Computed values

InBiS2 in P21/m by DFT (PBEsol) → density of states within about 0.2 eV of the Fermi energy 0.148 states/eV per atom
Zr3Mn2Au in P4/mmm, neutral Zr vacancy (14-fold site), 24-atom cell by DFT (r2SCAN) → mean radial displacement of the defect's first coordination shell (positive outward) 0.013 Å, largest displacement magnitude among host-lattice atoms 0.154 Å
PtPd₄Ni₄ in No. 139, neutral Oᵢ, 27-atom cell, from the pure elements by hybrid DFT (HSE06) (remark: doubtful: it includes the strain energy of another functional's geometry) → defect formation enthalpy ΔHf -1.51 eV
Sr₂P₂O₇ in No. 12, Sn_P, 16.7% Sn by DFT (PBEsol) → total magnetization of the cell 1 μ_B, highest spin magnetic moment among all atomic sites 0.294 μ_B
A15 Mo₃Ge in No. 223, Ni_Ge, 25% Ni by hybrid DFT (HSE06) → density of states within about 0.4 eV of the Fermi energy 0.426 states/eV per atom
ordered Mg₀.₅Zn₀.₅InSn in No. 72 by DFT (r2SCAN) → formation energy per atom 0.02 eV atom⁻¹
Rb₂LiCrI₆ in No. 164 by HISS → computed bandgap energy 2.22 eV
Sn2Ge3 in C2, Sb substituting for Sn (next to 2 Ge and 2 Sn), 1 in 12 by DFT (PBEsol) → energy of substitution 0.48 eV
SrTiO3 in R-3, (10-11) surface, 8.9 Å film by hybrid DFT (HSE06) → computed min. direct gap 4.673 eV; vs observed: bulk SrTiO3 (cubic perovskite): smallest direct gap = 3.75 eV (Γ-Γ)
Ba₃Hf₂MoO₉ in No. 164, neutral V_O (next to 1 Hf and 1 Mo), 30-atom cell by r2SCAN+D3(BJ)-ATM → density of states within about 0.4 eV of the Fermi energy 0.132 states/eV per atom, spin polarisation of the electronic states near the Fermi level 94.76 %, total magnetization of the cell 6 μ_B, highest spin magnetic moment among all atomic sites 1.658 μ_B
U2SbN2 in P-3m1, Se substituting for Sb, 1 in 6 by DFT (PBEsol) → energy of substitution -1.59 eV
Fe2CoGe in F-43m, Ga substituting for Co, 1 in 8 by DFT (PBEsol) → energy of substitution 1.43 eV
CoPt₃Ni₂ in No. 12 by PBEsol+DMFT → largest paramagnetic-state d-shell local moment at long times 1.165 μ_B, maximum short-time (τ = 0) d-shell moment 1.754 μ_B, effective mass enhancement 2.075
Tl₅F₃Br₂ in No. 12 by DFT (r2SCAN) → atomic volume 28.7 Å³ per atom
LiW15 in R-3m, far pair by DFT (PBEsol) → density of states within about 0.4 eV of the Fermi energy 0.475 states/eV per atom
Sr₂Cu₂SSeF₂ in No. 99, neutral Cu_Se, 32-atom cell by hybrid DFT (HSE06) → computed energy separation between the highest filled and lowest empty states 0.000 eV, highest spin magnetic moment among all atomic sites 0.051 μ_B